First-principles data

Within DD-RSH-CAM, Cs₂RbMg₃H₉ (R3̄m) is found to have a computed band gap of 5.03 eV.
Hf2Ti2CN3 (P4mm) was studied in r²SCAN, where its theoretical density equals 9.669 g/cm3, its nearest-neighbor distance averaged over all atoms equals 2.120 Å, its cell length a equals 3.124 Å, its c equals 8.918 Å and its mean bond length between the Ti site and its 6 nearest neighbours equals 2.210 Å.
Within PET-OMAD-S (machine-learned potential), ScPtP (P6̄m2) is found to have a heat of formation of -1.27 eV per atom.
Within PBEsol, TiPSe (Immm) (on the lattice of ZrPSe) is found to have a softest optical mode frequency at q = 0 (negative if unstable) of 117.9 cm^-1.
Within optB88-vdW, Ba₂GeTe₅ (Cm) is found to have an electronic DOS in a window of about ±0.4 eV centered on the Fermi energy of 0.158 states/eV per atom.
Ba₂LaTaO₆ (R3̄) was studied in r²SCAN (remark: without LO-TO splitting), where its highest-frequency Γ mode without LO–TO splitting equals 785 cm^-1.
Within r²SCAN, SnSi₆C (P4̄2m) (+1.2% biaxial strain in the (001) plane) is found to have a volume of 18.9 Å^3/atom.
Within PET-OMAD-S+D3(BJ) (machine-learned potential), ZnSiN₂ (R3̄m) (remark: without LO-TO splitting) is found to have a highest-frequency Γ mode without LO–TO splitting of 749 cm^-1.
Within PBEsol, Mo₂Co₃Cu (P6̄m2) (remark: doubtful) is found to have a spin polarization P close to the Fermi level of -6.01 %, a Hill-averaged shear modulus GH of 76.77 GPa, a VRH Young's modulus of 207.2 GPa, an elastic tensor component C11 of 322.4 GPa, an elastic tensor component C12 of 221.3 GPa and an elastic tensor component C13 of 143.2 GPa.
K₂AcSbTe₄ (P2/m) was studied in PET-OMat-S (machine-learned potential) (remark: without LO-TO splitting), where its highest-frequency Γ mode without LO–TO splitting equals 135 cm^-1.
BaNiF₆ (R3̄m) (-1% uniaxial strain along [1-100]) was studied in SevenNet-0+D3(BJ) (machine-learned potential), where its volume equals 13.8 Å^3/atom.
Ba₄AsSe₂F (P2/m) was studied in r²SCAN (remark: without LO-TO splitting), where its highest-frequency Γ mode without LO–TO splitting equals 158 cm^-1.